With transition-state theory on optB88-vdW//r2SCAN+rVV10, we obtain for the reaction O-H* + HfCp(NMe2)3 → O-Hf(C5H5)(NMe2)2* + HNMe2 (HfCp(NMe2)3 = (cyclopentadienyl)tris(dimethylamido)hafnium) at a full inhibitor layer of 2,2,6,6-tetramethyl-3,5-heptanedione (enol) (bound by Hthd + OH* → C11H19O2* + H2O; 1.4 per nm²), less one molecule per cell, on amorphous SiO₂ with 4.1 OH/nm² (1.45 nm² cell, gas at 10 Pa) (remark: not checked against measurements; from a constrained structure, not a true saddle; one patch of a glass that a learned potential made; the slab has a lower form; with estimated vibrations) an Arrhenius activation energy of the reaction from the adsorbed state at 250 °C of 0.11 eV, a base-10 logarithm of the unimolecular rate constant from the adsorbed state in s⁻¹ at 250 °C of 9.2, a log10(k_rev/s⁻¹) at 250 °C of 5.8 and a log10 of the reactive sticking probability at 250 °C of 0.0.
Calculations on the gas-phase reaction InCl2 → InCl + Cl with a collision-limit estimate on ωB97M(2)//PBE0-D3(BJ) (remark: not checked against measurements) yield a log10 k_∞ (s⁻¹), upper bound, 200 °C of -4.6, a log10 k_∞ (s⁻¹), upper bound, 300 °C of -1.1 and a log10 k_∞ (s⁻¹), upper bound, 400 °C of 1.3.